First-principles data

[r2SCAN molecular dynamics] molybdenum sulfide MoS2, Mo primary knock-on atom (PKA), 2H polytype, bonded to 6 S, 150-atom cell at 0 K, at r2SCAN+rVV10's lattice, kicked about 3° off the line of one of its bonds, towards that neighbour, 3° from pointing at a bonded neighbour, 130° from the c axis, on a line that passes 0.1 Å from the S atom 2.4 Å ahead: maximum displacement of the primary knock-on atom after a recoil of 6.91 eV = 0.77 angstrom, maximum displacement of the primary knock-on atom after a recoil of 9.95 eV = 0.95 angstrom, maximum displacement of the primary knock-on atom after a recoil of 11.9 eV = 1.08 angstrom, maximum displacement of the primary knock-on atom after a recoil of 14.3 eV = 1.35 angstrom, maximum displacement of the primary knock-on atom after a recoil of 15.7 eV = 2.04 angstrom, maximum displacement of the primary knock-on atom after a recoil of 17.2 eV = 2.46 angstrom
[r2SCAN molecular dynamics] Al2O3, recoiling O atom, corundum structure, bonded to 4 Al, 190-atom cell at 0 K, kicked about 3° off [10-10], 39° from pointing at a bonded neighbour, on a line that passes 0.2 Å from the O atom 2.9 Å ahead: maximum displacement of the primary knock-on atom after a recoil of 11.9 eV = 1.31 angstrom, maximum displacement of the primary knock-on atom after a recoil of 14.3 eV = 1.45 angstrom, maximum displacement of the primary knock-on atom after a recoil of 17.2 eV = 1.63 angstrom, maximum displacement of the primary knock-on atom after a recoil of 20.6 eV = 1.88 angstrom, maximum displacement of the primary knock-on atom after a recoil of 24.8 eV = 2.52 angstrom, maximum displacement of the primary knock-on atom after a recoil of 29.7 eV = 3.25 angstrom
[r2SCAN molecular dynamics] aluminum nitride AlN in P6_3mc, N primary knock-on atom (PKA), wurtzite-type, 192-atom supercell at 0 K, recoil atom 4-fold coordinated by Al, launched along [-0.79 -0.21 1 -0.34], 40° from head-on with a bonding partner, Al atom 1.5 Å along the launch line and 1.2 Å off it: maximum displacement of the primary knock-on atom after a recoil of 11.9 eV = 1.34 angstrom, maximum displacement of the primary knock-on atom after a recoil of 14.3 eV = 1.68 angstrom, maximum displacement of the primary knock-on atom after a recoil of 17.2 eV = 2.54 angstrom, maximum displacement of the primary knock-on atom after a recoil of 20.6 eV = 3.27 angstrom, maximum displacement of the primary knock-on atom after a recoil of 24.8 eV = 3.47 angstrom, maximum displacement of the primary knock-on atom after a recoil of 27.1 eV = 3.47 angstrom
[r2SCAN molecular dynamics] N4Si3, N primary knock-on atom (PKA), β-Si3N4 structure type, [-0.17 -0.01 0.19 -1] recoil from a site on a threefold rotation axis with 3-fold silicon coordination, directed 70° away from a bonded neighbour, nitrogen atom 3.8 Å ahead lying 1.2 Å off the initial line of flight, 182-atom supercell at 0 K: maximum displacement of the primary knock-on atom after a recoil of 11.9 eV = 1.50 angstrom, maximum displacement of the primary knock-on atom after a recoil of 14.3 eV = 1.78 angstrom, maximum displacement of the primary knock-on atom after a recoil of 15.7 eV = 2.88 angstrom, maximum displacement of the primary knock-on atom after a recoil of 17.2 eV = 3.13 angstrom
[r2SCAN molecular dynamics] GaAs in F-43m, recoiling As atom, bonded to 4 Ga, 144-atom cell at 0 K, kicked along [0.32 -0.48 1], 26° from pointing at a bonded neighbour, on a line that passes 1.1 Å from the Ga atom 2.2 Å ahead: maximum displacement of the primary knock-on atom after a recoil of 6.91 eV = 1.09 angstrom, maximum displacement of the primary knock-on atom after a recoil of 8.29 eV = 1.25 angstrom, maximum displacement of the primary knock-on atom after a recoil of 9.95 eV = 1.47 angstrom, maximum displacement of the primary knock-on atom after a recoil of 11.9 eV = 1.80 angstrom, maximum displacement of the primary knock-on atom after a recoil of 14.3 eV = 2.35 angstrom, maximum displacement of the primary knock-on atom after a recoil of 15.7 eV = 2.60 angstrom
[r2SCAN molecular dynamics] Si in Fd-3m, Si primary knock-on atom (PKA), PKA coordinated by 4 Si, 144-atom supercell, 0 K, recoil direction [-1 -0.52 -0.09], 43° from the direction to a bonded neighbor, impact parameter 1.2 Å with the Si atom 3.7 Å ahead: maximum displacement of the primary knock-on atom after a recoil of 6.91 eV = 1.79 angstrom, maximum displacement of the primary knock-on atom after a recoil of 8.29 eV = 2.16 angstrom, maximum displacement of the primary knock-on atom after a recoil of 9.95 eV = 2.50 angstrom, maximum displacement of the primary knock-on atom after a recoil of 11.9 eV = 2.72 angstrom, maximum displacement of the primary knock-on atom after a recoil of 14.3 eV = 2.88 angstrom, maximum displacement of the primary knock-on atom after a recoil of 17.2 eV = 3.18 angstrom
[r2SCAN molecular dynamics] SiGe in F-43m, recoiling Si atom, bonded to 4 Ge, 144-atom cell at 0 K, kicked about 3° off [100], 53° from pointing at a bonded neighbour, on a line that passes 1.8 Å from the Ge atom 4.2 Å ahead: maximum displacement of the primary knock-on atom after a recoil of 6.91 eV = 1.42 angstrom, maximum displacement of the primary knock-on atom after a recoil of 9.95 eV = 2.86 angstrom, maximum displacement of the primary knock-on atom after a recoil of 11.9 eV = 3.35 angstrom, maximum displacement of the primary knock-on atom after a recoil of 14.3 eV = 3.76 angstrom, maximum displacement of the primary knock-on atom after a recoil of 17.2 eV = 5.60 angstrom, maximum displacement of the primary knock-on atom after a recoil of 18.8 eV = 6.24 angstrom
[r2SCAN molecular dynamics] CSi in P6_3mc, C primary knock-on atom (PKA), 4H polytype, PKA on one of the inequivalent sites with 4 Si nearest neighbors, 192-atom supercell at 0 K, recoil toward a bonded neighbor about 3° off that bond axis, 3° from the closest bond direction, 68° from the c axis, impact parameter 0.1 Å with the Si atom 1.9 Å ahead: maximum displacement of the primary knock-on atom after a recoil of 11.9 eV = 1.02 angstrom, maximum displacement of the primary knock-on atom after a recoil of 14.3 eV = 1.13 angstrom, maximum displacement of the primary knock-on atom after a recoil of 17.2 eV = 1.25 angstrom, maximum displacement of the primary knock-on atom after a recoil of 20.6 eV = 1.35 angstrom, maximum displacement of the primary knock-on atom after a recoil of 24.8 eV = 1.48 angstrom, maximum displacement of the primary knock-on atom after a recoil of 29.7 eV = 1.61 angstrom
[r2SCAN molecular dynamics] Ge in Fd-3m, Ge primary knock-on atom (PKA), PKA coordinated by 4 Ge, 144-atom supercell, 0 K, recoil direction [0.69 1 -0.38], 54° from the direction to a bonded neighbor, impact parameter 1.3 Å with the Ge atom 4.5 Å ahead: maximum displacement of the primary knock-on atom after a recoil of 20.6 eV = 5.65 angstrom, maximum displacement of the primary knock-on atom after a recoil of 24.8 eV = 5.96 angstrom, maximum displacement of the primary knock-on atom after a recoil of 27.1 eV = 7.45 angstrom, maximum displacement of the primary knock-on atom after a recoil of 29.7 eV = 7.54 angstrom